Formula  Symmetry  experimental value  Method  Result
CaWO4  I41/a  density = 6.12 g/cm³ (scheelite, X-ray density)  GGA-PBE  theoretical density 5.90 g/cc; E_compound − E_competing phases -123 meV/atom; atomisation energy per atom 6.46 eV/atom
LiSr2Cu3Se4  Pmc21  -  r2SCAN+rVV10  theoretical density 5.62 g/cc; E_compound − E_competing phases 31 meV/atom; atomisation energy per atom 4.08 eV/atom
MnBrCl  C2/m, no. 12  -  r2SCAN+rVV10  theoretical density 3.84 g/cc; E_compound − E_competing phases 2 meV/atom; atomisation energy per atom 3.53 eV/atom
Ba3CaTb8Pd4O20  I4, no. 79  -  r²SCAN  theoretical density 8.21 g/cc; E_compound − E_competing phases 33 meV/atom
LaYSiI  P3m1, no. 156  -  r²SCAN  theoretical density 5.06 g/cc; E_compound − E_competing phases 151 meV/atom; atomisation energy per atom 4.53 eV/atom; electronic DOS g(E_F) 0.62 per eV per atom
Sc3PdO  Pm-3m  -  r²SCAN  theoretical density 5.22 g/cc; atomisation energy per atom 5.43 eV/atom; electronic DOS g(E_F) 0.787 per eV per atom
PbTaS2  P-6m2  -  GGA-PBE  theoretical density 8.42 g/cc; E_compound − E_competing phases 5 meV/atom; atomisation energy per atom 5.18 eV/atom; electronic DOS g(E_F) 0.36 per eV per atom
BaCd  Pm-3m, no. 221  -  r2SCAN+rVV10  theoretical density 5.61 g/cc; E_compound − E_competing phases -24 meV/atom; atomisation energy per atom 2.12 eV/atom; electronic DOS g(E_F) 0.69 per eV per atom
Ba3Pd2Au2  Immm, no. 71  -  r²SCAN  theoretical density 8.07 g/cc; E_compound − E_competing phases 61 meV/atom; atomisation energy per atom 3.68 eV/atom; electronic DOS g(E_F) 0.55 per eV per atom
ScAlO3 perovskite  Pnma  density = 4.28 g/cm³ (perovskite)  r2SCAN+rVV10  theoretical density 4.32 g/cc; E_compound − E_competing phases 3 meV/atom; atomisation energy per atom 6.94 eV/atom
LaPoF  P6_3/mmc, no. 194  -  r2SCAN+rVV10  theoretical density 8.09 g/cc; E_compound − E_competing phases 3 meV/atom; atomisation energy per atom 5.41 eV/atom
NbAsSe2  R-3m  -  r²SCAN  theoretical density 5.61 g/cc; E_compound − E_competing phases -1 meV/atom; atomisation energy per atom 4.35 eV/atom; electronic DOS g(E_F) 0.35 per eV per atom
TaW  P4/nmm, no. 129  -  GGA-PBE  theoretical density 17.75 g/cc; E_compound − E_competing phases -16 meV/atom; atomisation energy per atom 8.34 eV/atom; electronic DOS g(E_F) 0.62 per eV per atom
Ca3La8N9H2  P-1, no. 2  -  r2SCAN+rVV10  theoretical density 5.76 g/cc; E_compound − E_competing phases 4 meV/atom; atomisation energy per atom 5.40 eV/atom; electronic DOS g(E_F) 0.17 per eV per atom
Ta7Mo2Sb  P4/nmm, no. 129  -  r2SCAN+rVV10  theoretical density 14.40 g/cc; E_compound − E_competing phases 66 meV/atom; atomisation energy per atom 7.41 eV/atom; electronic DOS g(E_F) 0.85 per eV per atom
Cs2PbB6O12  R-3, no. 148  -  r2SCAN+rVV10  theoretical density 4.30 g/cc; atomisation energy per atom 6.02 eV/atom
KTh2ZrAs4  R-3m  -  r²SCAN  theoretical density 6.71 g/cc; atomisation energy per atom 5.02 eV/atom; electronic DOS g(E_F) 0.337 per eV per atom
HfNF  P2_1/m, no. 11  -  r²SCAN  theoretical density 9.37 g/cc; E_compound − E_competing phases 17 meV/atom; atomisation energy per atom 6.84 eV/atom
V3B2  P4/mbm  density = 5.75 g/cm³ (tetragonal, theoretical density)  r²SCAN  theoretical density 5.93 g/cc; E_compound − E_competing phases -61 meV/atom; atomisation energy per atom 6.08 eV/atom; electronic DOS g(E_F) 0.31 per eV per atom
TaO(PO4)  P4/n  -  r²SCAN  theoretical density 5.84 g/cc; E_compound − E_competing phases 20 meV/atom; atomisation energy per atom 6.44 eV/atom
alpha-cristobalite SiO2  P41212  density = 2.3 g/cm³ (low cristobalite, 296 K), cohesive energy = 6.4 eV per atom (α-cristobalite)  r2SCAN+rVV10  theoretical density 2.47 g/cc; E_compound − E_competing phases 16 meV/atom; atomisation energy per atom 6.54 eV/atom
LuSI  Pmmn, no. 59  LuSI (hexagonal): density = 5.7 g/cm³ (X-ray density)  r2SCAN+rVV10  theoretical density 5.75 g/cc; E_compound − E_competing phases -18 meV/atom; atomisation energy per atom 5.04 eV/atom
MgPd2Sb  Fm-3m, no. 225  -  r²SCAN  theoretical density 8.72 g/cc; E_compound − E_competing phases 31 meV/atom; atomisation energy per atom 3.71 eV/atom; electronic DOS g(E_F) 0.30 per eV per atom
VCu2Ga5  I4/mmm, no. 139  -  r²SCAN  theoretical density 7.69 g/cc; E_compound − E_competing phases 139 meV/atom; atomisation energy per atom 3.39 eV/atom; electronic DOS g(E_F) 0.31 per eV per atom